First-principles data

monoclinic ordered Sn₂.₅Ge₀.₅N₄ (Pm) / HSE06+D3(BJ)-ATM (remark: doubtful: it includes the strain energy of another functional's geometry) / energy of mixing from Ge3N4 and Sn3N4 in the P63/m structure 34.03 meV/atom